DFT results

Task: estimate the GGA-PBEsol result for the (110) face of fluorite-type Al$_{2}$Cu (film thickness 6.1 Å).
Answer: work function 4.5 eV